bare Ta(110), reaction Mo(CO)6 → Mo(CO)5* + CO* (dissociative adsorption), 1.23 nm² cell / r²SCAN+rVV10 (remark: the saddle covers only a later part of the step; the saddle may be that of another motion) / d(Mo–C) at the TS (bond cleaved): 2.59 angstrom / lower bound on the imaginary frequency of the transition state: 68 1/cm
(111)-stacked superlattice of MgO and CaO, both in the sodium chloride structure, 2 + 2 cation planes per period, cell relaxed to zero stress, R-3m / r²SCAN+rVV10 (remark: not checked against measurements) / average distance from Mg to its bonded neighbors: 2.176 angstrom / shortest Mg–X bond (X = any bonded atom): 2.174 angstrom / ECoN(Mg): 6 / maximum displacement of magnesium atoms from their ideal sites: 0.12 angstrom / average distance from Ca to its bonded neighbors: 2.323 angstrom / shortest Ca–X bond (X = any bonded atom): 2.323 angstrom
the aqueous cleavage of the Si-Ge bond of SiH(GeH3)2-GeH3 (a cluster model of SiGe) by F⁻ with NH4⁺, 3 further explicit waters, etchant at 1 mol/L, its parts already together, associative path / PBE0-D3(BJ)/SMD//B3LYP-D4 (remark: this method missed its lab check; no saddle was found, so a constrained structure stands in for it; in ωB97M-V/SMD it lies below a neighboring minimum, so is no barrier from that side) / free energy of the Si–F bond-forming transition state TS1 relative to the isolated reactants at 25 °C: 60.4 kJ mol⁻¹
Nb2N (P-31m), Ga on N's site, the lowest of the inequivalent sites / r2SCAN (remark: not checked against measurements) / E_sol(Ga) vs. bulk Ga and N2: 5.85 eV
boron arsenide (BAs) (F-43m, #216), O substituting for As at the (111) coherent twin boundary, rotational twin, charge state +1 / HSE06 on r²SCAN geometries (VASP) (remark: not checked against measurements; uncertain by about 0.005 eV from the potential step across the fault) / dopant segregation energy at the site closest to the fault plane, taken from the side of the polar fault with the lower dopant energy, negative values meaning segregation is favored: 0.012 eV
[Mg(C2H3O2)(OH)(H2O)4] in water, octahedral, singlet, ligand bound by 1 carboxyl O; ligand, in any protonation state: acetate / ωB97M-V/SMD//B3LYP-D4 with no outer waters / q_IAO(Mg): 1.64 e / summed intrinsic-atomic-orbital charge over the acetate ligand: -0.83 e / average IAO charge per water ligand: 0.02 e / sum of IAO atomic charges over the OH ligand: -0.90 e / net atomic charge of the most positive H from IAO population analysis: 0.428 e
gas-phase ligand-exchange reaction Si(CH2CH3)2(CH3)2 + Zn(C2H5)2 → Si(CH2CH3)3(CH3) + Zn(C2H5)(CH3) / transition-state theory with Eckart tunneling on r²SCAN-D4//ωB97X-D3(BJ) (remark: not checked against measurements) / common logarithm of the high-pressure limiting rate coefficient in cm³ molecule⁻¹ s⁻¹ at 100 °C: -45.3 / common logarithm of the high-pressure limiting rate coefficient in cm³ molecule⁻¹ s⁻¹ at 200 °C: -39.2 / common logarithm of the high-pressure limiting rate coefficient in cm³ molecule⁻¹ s⁻¹ at 300 °C: -35.3 / common logarithm of the high-pressure limiting rate coefficient in cm³ molecule⁻¹ s⁻¹ at 400 °C: -32.5
interfacial Mn replacing Ni in the CSL-matched interface of NiAl(110) with a two-layer graphene stack, minimum-energy site, area per solute 1.04 nm², surface cells matched 9:20, θ = 30°, ε_graphene = 0.8% and -1.2% / r²SCAN+rVV10 (remark: an idealized interface, with no sites tried inside the graphene) / shortest Mn-Al distance from the solute: 2.62 angstrom / shortest Mn-Ni distance from the solute: 2.81 angstrom / shortest Mn-C distance from the solute: 3.58 angstrom / net atomic charge of the Mn solute (Bader): -0.01 e / Hirshfeld magnetic moment of the manganese solute: 3.95 μ_B / Voronoi polyhedral volume of the Mn solute atom: 17.7 Å^3
ScAl (Pm-3m), Mn migration by the vacancy mechanism, on Al's site, paired with a vacancy of Al, rich limits set by the pure elements or spontaneous vacancies, ignoring other compounds / r2SCAN (remark: this method missed its lab check; the whole cell distorts, so it may depend on the cell's size; an upper bound; diffusion in real samples may be far faster) / Ea for diffusion, equilibrium cv, Sc-rich: 3.23 eV / Ea for diffusion, equilibrium cv, Al-rich: 4.22 eV
Hf_Ga-doped α-Ga2O3 (R-3c) at 6.25% Ga-site occupancy (2.6×10^21 cm^-3), neutral dopants in a periodic supercell, undoped r2SCAN lattice parameters, without SOC / TASK on r²SCAN geometries (remark: the same calculation in HSE06 missed its lab check) / calculated doped-minus-undoped band gap difference using the host-like band edges: 0.197 eV
m-zirconia, pair made of N substituting for O and N substituting for O, charge +2, spin 1, on the O site with 3 Zr at a mean 2.09 Å and the O site with 3 Zr at a mean 2.09 Å, about C1 symmetry / DD-PBE0 on HSE06 geometries (remark: the ground state is unsure) / total net spin on nitrogen atoms: 1.56 electrons / total net spin on oxygen atoms: 0.20 electrons / total net spin on zirconium atoms: 0.24 electrons
otherwise clean Si(001)-2×1, loss peak (mostly the Si-H stretch of SiH bonded to three Si) in the infrared difference spectrum (after less before, reacting groups only, field normal to the surface, 20 cm-1 line width) of the step Cl* + H* → HCl(g) (at the two atoms of one dimer (Si-Cl and Si-H)), 2.4 nm² cell / r²SCAN+rVV10 (remark: not checked against measurements; the product may have lower forms) / lost infrared intensity, normalised to one cell and quoted for a single line of matching height: 12 km/mol
amorphous Al2O3 on amorphous InGaZnO4, Al atom (bonded to 3 O at 1.68 to 1.74 Å and 1 S at 2.21 Å; bonded to the added S; 2.2 Å into the amorphous Al2O3 from the interface) at an O vacancy with added S (charge 0; 0.3 Å into the amorphous Al2O3 from the interface) in a stack / HSE06 ΔSCF (remark: atoms' shifts narrowly missed their lab check; one small model of the interface; includes a wider rearrangement of the stack; the frozen core made Al's shifts 12% off in test molecules) / ΔBE (Al 2p, same atom, with defect minus without): -0.32 eV
zinc-blende gallium arsenide (F-43m, #216), Ir substituting for Ga, q = +1, 1 unpaired spin, defect density 1e20 cm⁻³, without phonon-carrier scattering / HSE06 (partly with r²SCAN force constants) + T-matrix and Boltzmann transport (remark: the same calculation in r2SCAN missed its lab check on dopants that give free carriers; leaves out scattering by the defect's spin or reorientation; rough, as its electronic state depends on the k-points) / lattice thermal conductivity at 300 K with defect scattering from the mass difference only: 27.7 W/m-K
gas-phase dissociative ionization e⁻ + SnHEt3 → SnEt3⁺ + H + 2 e⁻ / CCSD(T)//ωB97X-D3(BJ) (remark: not checked against measurements) / reaction threshold energy from thermochemistry at 0 K: 9.39 eV
RuAl(110) with 4.0 Cl per nm² on the terrace, etch step *RuCl + *Cl → RuCl2(g) (the Ru is an adatom, and takes Cl from the terrace), 1.00 nm² supercell / RPBE//r²SCAN+rVV10 (remark: not checked against measurements; its electronic state is in doubt; r2SCAN+rVV10's magnetism here may be an artefact) / reaction energy, final state the adsorbed product in its most stable form found: 0.39 eV
bare Ni(111) surface, ordered monolayer of the thiol C11H25NS (R-SH → RS* + ½ H2, R = 11-aminoundecyl), areal density 4.81 nm⁻², 1-molecule supercell / rev-vdW-DF2 (remark: not checked against measurements; uncertain by about 0.2 μB) / spin moment change Δms of the FM slab on coating: -0.4 μB per molecule
elementary step *SiH3N(C(CH3)(NCH(CH3)2))(CH(CH3)2) → *iPr-amd + *SiH3 on δ-Ni2Si(100) (Ni-terminated, axes b < a < c), iPr-amd: N,N'-diisopropylacetamidinate / harmonic transition-state theory on RPBE//rev-vdW-DF2 (remark: a lower, chelated state may have been missed; it probably has a faster way to split) / lg(k_fwd/s⁻¹) at 200 °C: -0.4 / lg(k_fwd/s⁻¹) at 300 °C: 1.8 / lg(k_fwd/s⁻¹) at 400 °C: 3.4
low-cristobalite SiO2(101) (NH2 coverage: 4.9 nm⁻²), band of the N-H stretch of weakly hydrogen-bonded NH2 bonded to Hf and Si (one mode per cell) at the reacting site after the step N-H* + HfCl4 → N-HfCl3* + HCl, 1.6 nm² surface cell / rev-vdW-DF2 (remark: one of several forms of this termination; the product may have lower forms) / ⟨d⟩ of the stretching bonds: 1.034 angstrom
diamond(111), with one H on each top C atom, gain peak (mostly the rock of CH3 bonded to N; the highest in wavenumber of 3 such) in the infrared difference spectrum (after less before, reacting groups only, field normal to the surface, 20 cm-1 line width) of the step C-H* + Hf(NMe2)4 → C-Hf(NMe2)3* + HNMe2, 0.9 nm² cell / r²SCAN+rVV10 (remark: not checked against measurements; the product may have lower forms) / gain in integrated IR intensity per cell, taken as that of one line of matching height: 11 km/mol
clean Cu(100) surface, Cl atom (bonded to B, and to 2 Cu of the surface) of intact adsorbed BCl3, adsorbate coverage of 0.99 per nm² / RPBE ΔSCF on r²SCAN+rVV10 geometries (remark: not checked against measurements) / Cl 2p3/2 binding energy shift relative to Cl bonded to B in gas-phase BCl3 (work function of the adsorbate-free surface added): -2.90 eV
gas-phase dissociation CoCp(NMe3) → CoCp + NMe3 / r²SCAN-D4//ωB97X-D3(BJ) (remark: not checked against measurements) / BDE at 0 K: 1.58 eV
ScAl7N8 (Cm), Au on Al's site, an ordered alloy, on the 2a site with 4 N neighbours at a mean 1.91 Å, with the pure elements as reservoirs / r²SCAN with HSE06 band edges (remark: not checked against measurements) / formation energy (EF = Eg/2): 7.40 eV / stable charge state q at midgap EF: -2 e
reaction Ni(iPr-amd)2* → Ni(CH3CH(CH2)NC(CH3)NCH(CH3)CH3)(iPr-amd)* + H* on Al/Ni-terminated NiAl(110) precovered with 21.9 Ni per nm², 1.64 nm² cell, iPr-amd: N,N'-diisopropylacetamidinate / harmonic transition-state theory on RPBE//rev-vdW-DF2 (remark: the barrier may be far too high, as the path may not begin at the reactant's lowest pose; the surface itself rearranges; the program warned about an electronic state; may be too fast, as any rise to the separated fragments isn't counted) / log10 of the reaction probability per incident gas molecule at 300 °C: -10.1